{"compound": "CdGaSSb", "space_group": "No. 160", "method": "PET-MAD-S 1.6 (machine-learned potential)", "incompressibility [GPa]": 51}
{"compound": "Hg₂Mg₂Se₅Zn", "space_group": "No. 160", "method": "DFT (PBEsol)", "incompressibility [GPa]": 51}
{"compound": "Ni3PtAl4", "space_group": "Pmmm", "method": "PET-OMat-S (machine-learned potential)", "incompressibility [GPa]": 164}
{"compound": "AuCa₂CuSn₂Zn₄", "space_group": "No. 38", "method": "DFT (PBEsol)", "incompressibility [GPa]": 68}
{"compound": "InRhRuTi", "space_group": "No. 216", "method": "DFT (PBEsol)", "incompressibility [GPa]": 210}
{"compound": "NiPdSn", "space_group": "No. 131", "method": "DFT (PBEsol)", "incompressibility [GPa]": 139}
{"compound": "La2GaSn", "space_group": "Amm2", "method": "DFT (PBEsol)", "incompressibility [GPa]": 57}
{"compound": "O₆PbSr₂Ti", "space_group": "No. 12", "method": "MACE-MPA-0 (machine-learned potential)", "incompressibility [GPa]": 138}
{"compound": "Bi₂Cd₂Ra", "space_group": "No. 164", "method": "PET-MAD-S 1.6 (machine-learned potential)", "incompressibility [GPa]": 43}
{"compound": "CdCu₆Si", "space_group": "No. 187", "method": "DFT (PBEsol)", "incompressibility [GPa]": 150}
{"compound": "FO₄Rb₃", "space_group": "No. 139", "method": "SevenNet-l3i5 (machine-learned potential)", "incompressibility [GPa]": 19}
{"compound": "CCa₂La₄NSn₂", "space_group": "No. 139", "method": "HSE12s", "incompressibility [GPa]": 68}
{"compound": "CuLuMgP₂", "space_group": "No. 156", "method": "DFT (PBEsol)", "incompressibility [GPa]": 71}
{"compound": "Li₆OTe₂", "space_group": "No. 225", "method": "DFT (PBEsol)", "incompressibility [GPa]": 29}
{"compound": "Cs₂F₅OSb", "space_group": "No. 107", "method": "DFT (PBEsol)", "incompressibility [GPa]": 14}
{"compound": "Ag₂CdGeSe₄", "space_group": "No. 82", "method": "DFT (PBEsol)", "incompressibility [GPa]": 56}